First-principles data

Crystal & Symmetry & System & Theory & Remark & Result \\
\hline
SiO$_2$ on polar GaN surfaces & - & Ga atom (bonded to 4 N at 1.84 to 1.97 Å; 1.8 Å from the defect's centre; 1.5 Å into the GaN from the interface at the N face (000-1) of GaN) at an N dangling bond (backed by three Ga) (charge -1; 1.0 Å into the GaN from the interface at the N face (000-1) of GaN) in a stack & PBEsol ΔSCF on HSE06 geometries & atoms' shifts narrowly missed their lab check; one small model of the interface & change in the same atom's Ga 2p binding energy on introducing the defect -0.97 eV; Ga 2p core-level shift in the initial-state approximation, with respect to the same atom in the absence of the defect -0.93 eV; core-hole screening contribution to the Ga 2p shift with respect to the same atom in the absence of the defect -0.04 eV \\
amorphous InGaZnO$_4$ quenched at 3 K/ps & - & Ga atom (with a share of the trapped electrons; neighbours O at 1.88, 1.88 and 1.97 Å; nearest metal Zn at 2.51 Å; 1.41 Å from the defect) at an O vacancy (charge 0; the missing O was bonded to 2 Ga and 1 Zn; nearest metals Ga at 1.4 Å, Zn at 1.4 Å, Ga at 2.1 Å, Zn at 3.5 Å and Zn at 3.6 Å) & r²SCAN ΔSCF & not checked against measurements; a learned potential made the glass & Ga 2p core-level binding energy shift relative to the Ga average in the defect-free film -0.91 eV \\
non-crystalline In-Ga oxide of metal composition In:Ga = 1:2 & - & random atom, defect-free & r²SCAN ΔSCF & not checked against measurements; a learned potential made the glass & average Ga 2p binding energy shift of 4 sites with respect to the Ga average in the defect-free film 0.04 eV; Ga 2p binding energy minus its mean over Ga atoms in the defect-free film, lowest of 4 sites -0.12 eV; Ga 2p core-level shift (CLS) from the mean Ga 2p BE of the defect-free film, maximum across 4 sites 0.15 eV; Ga 2p XPS BE shift variability between sites (1 SD, n = 4) 0.12 eV; average In 3d binding energy shift of 4 sites with respect to the In average in the defect-free film 0.18 eV; In 3d binding energy minus its mean over In atoms in the defect-free film, lowest of 4 sites -0.11 eV \\
amorphous Ga-Zn oxide (Ga:Zn = 1:5) & - & Ga atom (with a share of the trapped electrons; neighbours O at 1.81, 1.87 and 1.90 Å; nearest metal Zn at 2.40 Å; 4.15 Å from the defect) at interstitial H (charge -1; as a hydroxyl; nearest metals Zn at 2.2 Å, Ga at 2.3 Å, Zn at 2.5 Å, Zn at 2.6 Å and Zn at 2.7 Å) & LAK ΔSCF on r²SCAN geometries & not checked against measurements; a learned potential made the glass; metals trap two of the electrons, and in HSE06 such forms are almost never as stable as charge +1; includes a lasting rearrangement of the glass; without the cell's charged background, about 0.2 eV higher per unit of positive charge & Ga 2p core-level binding energy shift relative to the Ga average in the defect-free film -1.06 eV \\
β-Ga2O3 & C2/m & C on O's site, charge +4, on the O site with 3 Ga at 1.84 to 1.94 Å, atom: Ga with 4 O at 1.84 to 2.36 Å and 1 Ga at 2.55 Å, 1.1 Å from the defect & HSE06 ΔSCF on r²SCAN geometries & such values missed their lab check, which had only other elements & Ga 2p core-level shift relative to the same site in the perfect crystal 1.79 eV; Ga 2p core-level shift with respect to the site-averaged pristine bulk value 1.83 eV \\
amorphous In-Ga oxide (In:Ga = 1:5) & - & Ga atom (with a share of the trapped electrons; neighbours O at 1.84, 1.90 and 1.94 Å; nearest metal Ga at 2.55 Å; 4.61 Å from the defect) at an O vacancy holding one H (charge -1; as H on metal; the missing O was bonded to 3 Ga; nearest metals Ga at 2.1 Å, Ga at 2.2 Å, Ga at 2.3 Å, Ga at 3.1 Å and Ga at 3.7 Å) & r²SCAN ΔSCF & not checked against measurements; a learned potential made the glass; metals trap two of the electrons, and in HSE06 such forms are almost never as stable as charge +1; includes a lasting rearrangement of the glass; without the cell's charged background, about 0.2 eV higher per unit of positive charge & Ga 2p core-level binding energy shift relative to the Ga average in the defect-free film -0.34 eV \\
Al$_2$O$_3$ on (0001)-oriented Al$_{0.25}$Ga$_{0.75}$N & - & Ga atom (bonded to 1 H at 1.54 Å and 3 N at 1.97 to 1.98 Å; 0.9 Å into the Al0.25Ga0.75N from the interface at the Ga face (0001) of Al0.25Ga0.75N) in a stack & PBEsol ΔSCF on HSE06 geometries & atoms' shifts narrowly missed their lab check; one small model of the interface; the glass has partly ordered & Ga 2p core-electron binding energy shift (ΔCEBE), with the Al$_{0.25}$Ga$_{0.75}$N interior average set to zero -0.20 eV; initial-state (IS) term of the Ga 2p core-level shift (CLS) with the mean line inside the Al$_{0.25}$Ga$_{0.75}$N set to zero -0.18 eV; final-state screening component of the Ga 2p XPS shift from the mean line in the bulk-like region of the Al$_{0.25}$Ga$_{0.75}$N -0.02 eV \\
amorphous multicomponent oxide with In, Ga and Zn cations in a mole ratio of 1:3:6 & - & Ga atom (with a share of the trapped electrons; neighbours O at 1.89, 1.95 and 2.02 Å; nearest metal Zn at 2.52 Å; 1.55 Å from the defect) at an O vacancy (charge 0; the missing O was bonded to 1 Ga and 3 Zn; nearest metals Zn at 1.5 Å, Ga at 1.5 Å, Zn at 2.0 Å, Zn at 2.3 Å and Zn at 3.4 Å) & HSE06 ΔSCF on r²SCAN geometries & not checked against measurements; a learned potential made the glass & Ga 2p core-level binding energy shift relative to the Ga average in the defect-free film -0.20 eV \\